Computed values

At the GFN1-xTB (tight binding) level, In4P2AsN in R3m shows a c44 of 9.01 GPa, an isotropic Poisson ratio (VRH) of 0.379, an empirical Vickers hardness estimate of 2.405 GPa, a speed of sound (longitudinal, polycrystalline) of 3.977 km s⁻¹, a polycrystalline shear wave velocity of 1.753 km s⁻¹ and a Debye temperature ΘD from the average sound velocity of 203.0 K.
According to DFT-LDA, ordered Zn0.8Hg0.2S in I-4m2, No. 119 has an atomic volume of 20.0 Å³ per atom.